Simulation summary

the reaction MoH2Cp2* → MoHCp2* + H* on Mo(110) precovered with 11.4 H per nm², 1.75 nm² cell / r2SCAN+rVV10//rev-vdW-DF2 (remark: the same calculation in rev-vdW-DF2 missed its lab check on clean surfaces' barriers; an adsorbate's ring lies on the surface, and has nearly left its metal; an adsorbed state may be short-lived) / activation energy from the adsorbed reactant: 0.16 eV
zinc-blende ZnS (F-43m, no. 216), interstitial H, net spin 1 μB at charge 0 and 0 μB at charge -1 / DD-r2SCAN (remark: one charge is never the lowest (negative U); from an extrapolated curve; such barriers missed their lab check, and real ones can be far lower) / classical activation energy for hole capture at charge -1, from the CC diagram: 0.77 eV
V_O near the a-ZrO2/a-SiO2 interface, 1.2 Å into the amorphous ZrO2 from interface 1 / HISS (remark: one site in one model; a metastable level in HSE06; the same calculation in HSE06 missed its lab check) / thermodynamic transition level ε(+1/0) relative to the valence band maximum of amorphous ZrO2: 4.34 eV
gas-phase ion-pair formation e⁻ + LaCp2(SiH3) → LaCp2⁺ + SiH3⁻ + e⁻ / B2GP-PLYP-D3(BJ)//ωB97X-D3(BJ) (remark: not checked against measurements) / thermochemical onset at 0 K: 5.99 eV